Computed values

1. HfNb2TiO8 [Cmm2]: r2SCAN+D3(BJ) (remark: doubtful: it includes the strain energy of another functional's geometry) E_f -3.13 eV/atom
2. NaLiAl2Se4 [I-4]: PBEsol E_f -1.01 eV/atom
3. Zr2AuAl2 [P4/mbm]: r2SCAN-L (remark: doubtful: it includes the strain energy of another functional's geometry) E_f -0.58 eV/atom
4. Hf2CrSi2 [P4/mbm]: LDA E_f -0.69 eV/atom
5. Al6P5Sb [P3m1]: PET-MAD-S 1.6 (machine-learned potential) E_f -0.61 eV/atom
6. AgSbS2 [Pnma]: PET-OMat-S (machine-learned potential) E_f -0.19 eV/atom [experimental value: AgSbS2 (phase not stated): formation enthalpy -0.267 eV/atom (298 K, EMF)]
7. Ca2Mg2SiGe [Imma]: PBEsol E_f -0.50 eV/atom
8. SiSbS3 [R-3]: r2SCAN+D3(BJ) E_f -0.50 eV/atom